DFT results

Formula, Space group, System, Method, Remark, Enthalpy of formation [eV/atom], measured
tetragonal AlHg5Ag4, No. 123, -, LAK, doubtful: it includes the strain energy of another functional's geometry, 0.37, -
orthorhombic Pb3S2Te, No. 71, -, r2SCAN meta-GGA, -, -0.58, -
Sr4P2ClI, R-3m, -, DFT (PBEsol), -, -1.61, -
Ti2IrPtCu2Al2, P-4m2, -, HSE06 hybrid DFT, doubtful: it includes the strain energy of another functional's geometry, -0.81, -
rhombohedral Cu2NiBa, No. 166, -, DFT (PBEsol), -, 0.01, -
orthorhombic PdNiRb2Cs2Se4, No. 25, -, HSE06 hybrid DFT, -, -0.99, -
tetragonal Ru8W, No. 139, -, r2SCAN+rVV10, -, 0.10, -
trigonal ZnSnHgSe3, No. 156, -, HSE06 hybrid DFT, doubtful: it includes the strain energy of another functional's geometry, -0.33, -
MoRh, Amm2, -, HSE06 hybrid DFT, doubtful: it includes the strain energy of another functional's geometry, -0.15, -
orthorhombic Al4RhCo5WTi, No. 47, -, MACE-MPA-0 (machine-learned potential), -, -0.43, -
tetragonal In2Pd5Mg, No. 139, -, DFT (PBEsol), -, -0.53, -
tetragonal Fe3CoTa4, No. 139, -, MACE-MPA-0 (machine-learned potential), -, -0.14, -
tetragonal PbIn2Ca, No. 123, -, AM05, doubtful: it includes the strain energy of another functional's geometry, -0.34, -
SnSi5, Fmm2, -, DFT (PBEsol), -, 0.17, -
tetragonal GaPt6Nb, No. 123, -, PET-OMat-S (machine-learned potential), -, -0.57, -
tetragonal CdPbSe2, No. 123, -, revTPSS, doubtful: it includes the strain energy of another functional's geometry, -0.24, -
HfPdAu, I4mm, -, RPA@PBEsol, doubtful: it includes the strain energy of another functional's geometry, -0.80, -
monoclinic La3AsS3, No. 11, -, HSE06 hybrid DFT, -, -2.21, -
tetragonal AgLi5Y4La2, No. 139, -, vdW-DF2, doubtful: it includes the strain energy of another functional's geometry, 0.03, -
Rh3Te4, C2/m, -, DFT-LDA, doubtful: it includes the strain energy of another functional's geometry, -0.37, -
tetragonal ZnMnSrP, No. 129, -, DFT (PBEsol), -, -0.56, -
hexagonal GaW3C2, No. 194, -, RPA@r2SCAN, -, 0.14, -
hexagonal AuCN (gold(I) cyanide), No. 183, -, rev-vdW-DF2, -, 0.36, -
trigonal MoTiZr2S8, No. 164, -, HSE06+D3(BJ), doubtful: it includes the strain energy of another functional's geometry, -1.39, -
hexagonal Au2Sr, No. 191, -, RPA@r2SCAN, -, -0.69, -
hexagonal Na2O (sodium oxide), No. 186, -, r2SCAN meta-GGA, -, -1.25, Na2O (Fm-3m): formation enthalpy = -414.22 kJ/mol (298.15 K)
CsLi3Ta4O12, Im-3, -, SevenNet-l3i5 (machine-learned potential), -, -2.56, -
Ag7In, Pmmm, -, r2SCAN meta-GGA, -, -0.01, -
tetragonal TaLaN2O, No. 99, -, DFT-LDA, -, -2.28, -
Mo6AlSi, P4/mmm, -, MS0, -, 0.11, -
monoclinic Ga3AgAsPSe2, No. 3, P2 ordering, OFR2, doubtful: it includes the strain energy of another functional's geometry, -0.43, -
rhombohedral Ta4C3P, No. 166, -, DFT-LDA, -, -0.65, -